Simulation summary

With r²SCAN, we obtain for intermetallic Ni₇Pt (Fm-3m) a density ρ of 11.15 g/cm3, an energy relative to competing phases of 10 meV atom⁻¹, a crystal binding energy relative to isolated atoms of 4.82 eV atom⁻¹ and a total density of states (TDOS) at EF of 1.11 per eV per atom.
With r²SCAN, we obtain for intermetallic CaNiAl₉ (P6₃/mmc) a density ρ of 2.94 g/cm3, an energy relative to competing phases of 2 meV atom⁻¹, a crystal binding energy relative to isolated atoms of 3.81 eV atom⁻¹ and a total density of states (TDOS) at EF of 0.29 per eV per atom.
With r²SCAN+rVV10, we obtain for the cobalt zirconium chloride CoZr₆Cl₁₅ (Im-3m) a density ρ of 3.58 g/cm3, an energy relative to competing phases of -66 meV atom⁻¹ and a crystal binding energy relative to isolated atoms of 4.78 eV atom⁻¹.
Calculations on orthorhombic LaFeO3 (Pnma) with r²SCAN+U yield a density ρ of 6.60 g/cm3 and an energy relative to competing phases of -80 meV atom⁻¹. In experiments on it, the density is 6.656 g/cm³ (orthorhombic perovskite, Pbnm setting, X-ray density).